compound, symmetry, theory, ΔE_f [eV per atom]
monoclinic Ge(TeO₃)₂, P2₁/c, HSE06 hybrid DFT, -1.2